Simulation summary

r²SCAN gives orthorhombic CoAgCu<sub>4</sub> (Amm2, #38) (1/1 superlattice) a calculated electronic band gap of 0.00 eV.

HSE gives rhombohedral GaBiAl<sub>2</sub>O<sub>6</sub> (R3, #146) (2/2 superlattice) a calculated electronic band gap of 3.66 eV.

GGA-PBEsol gives Cu2Al (Pnma) a calculated electronic band gap of 0.00 eV.

r²SCAN predicts that B19 TiPd (Pmma) has a calculated electronic band gap of 0.00 eV.

r²SCAN gives hexagonal CsBaSb (P6<sub>3</sub>/mmc, #194) a calculated electronic band gap of 0.89 eV.

r²SCAN gives cubic perovskite BaNbO<sub>3</sub> (Pm-3m, #221) a calculated electronic band gap of 0.00 eV.

GGA-PBEsol predicts that BaAuAs (P63/mmc) has a calculated electronic band gap of 0.00 eV.

HSE predicts that MnFeAl4 (P4/mmm) has a calculated electronic band gap of 0.00 eV.

r²SCAN+D3(BJ) gives rhombohedral NbSeSH (R3m, #160) (2/2 superlattice) a calculated electronic band gap of 1.54 eV.

HSE12 gives orthorhombic BaSrMgZnN (Pmmm, #47) (1/1 superlattice) a calculated electronic band gap of 0.00 eV.

HSE gives cubic Ta<sub>6</sub>RhSb (Pm-3, #200) (1/1 superlattice) a calculated electronic band gap of 0.00 eV.

HSE12s gives monoclinic SnPbO<sub>2</sub> (P2<sub>1</sub>/m, #11) (2/2 superlattice) a calculated electronic band gap of 0.96 eV.